{"formula": "trigonal Zr2HfSc6N6", "sg": "P-31m, no. 162", "xc": "r2SCAN+rVV10", "formation energy [eV per atom]": -1.75}
{"formula": "Ba2Ca5AgW8O32", "sg": "P1", "xc": "r2SCAN+U+rVV10", "formation energy [eV per atom]": -2.62}
{"formula": "triclinic Sn7Al5Ti18N9", "sg": "P1, no. 1", "xc": "DFT (r2SCAN)", "formation energy [eV per atom]": -1.12}
{"formula": "monoclinic VSi2O6", "sg": "C2, no. 5", "xc": "r2SCAN+U", "formation energy [eV per atom]": -2.81}
{"formula": "triclinic AlNa3O3", "sg": "P-1, no. 2", "xc": "DFT (r2SCAN)", "formation energy [eV per atom]": -2.22}
{"formula": "stannite Cu2CdSiTe4", "sg": "I-42m", "xc": "HSEsol", "formation energy [eV per atom]": -0.29}
{"formula": "Ni8AgBe3Si4", "sg": "Pm-3m", "xc": "DFT (r2SCAN)", "formation energy [eV per atom]": -0.37}
{"formula": "triclinic CuLu3O6", "sg": "P-1, no. 2", "xc": "r2SCAN+U+rVV10", "formation energy [eV per atom]": -3.11}